Calculations on V2C (space group P-3m1) with HSE06 yield an energy of formation of -0.6 eV/atom. Experimentally, V2C (phase not stated) has a formation enthalpy of -147.5 kJ/mol (298 K).

With LDA, we obtain for KPbTa2O6 (space group Fm-3m) a volume of 13 Å³/atom.

With HSE06, we obtain for Co2Cu2Ni (space group P-1) a density of states within about 0.4 eV of the Fermi level of 0.292 states/eV per atom, a spin polarisation near the Fermi level of -31.20 % and a largest spin moment on one atom of 1.968 μB.

With BEEF-vdW, we obtain for Hf2Zr5C3N4 (space group R3m) a density of states within about 0.4 eV of the Fermi level of 0.249 states/eV per atom.

With r2SCAN, we obtain for CoRuAl (space group P3m1) (cell parameters taken from CoAgAl) a density of states within about 0.2 eV of the Fermi level of 0.708 states/eV per atom, a spin polarisation near the Fermi level of -8.52 % and a largest spin moment on one atom of 2.135 μB.

Calculations on Pb4GeS2Se3 (space group R-3m) (-0.5% biaxial strain in the (11-20) plane) with HSE06 yield a volume of 27 Å³/atom.

Calculations on Mg5AgIn (space group P4/mmm) with HSE06 yield a volume of 22 Å³/atom.

Calculations on Ti5Cr (space group Cmmm) with LAK (remark: doubtful: it includes the strain energy of another functional's geometry) yield an energy of formation of 0.2 eV/atom.

Calculations on Y3Ru2Zn4 (space group C2/m) with PBEsol yield a bulk modulus of 85 GPa.

Calculations on Ge3Si2C (space group P3m1) (under uniaxial strain of +3% in the [0001] direction, other dimensions fixed) with r2SCAN-L yield a density of states within about 0.4 eV of the Fermi level of 0.134 states/eV per atom.

With r2SCAN, we obtain for Hf2MnCo3 (space group P63/mmc) (remark: not the ground state) a density of states within about 0.4 eV of the Fermi level of 0.888 states/eV per atom, a spin polarisation near the Fermi level of -26.61 % and a largest spin moment on one atom of 2.881 μB.

Calculations on Mn2NiSi (space group I4/mmm) with PBEsol yield a theoretical band gap of 0.0 eV.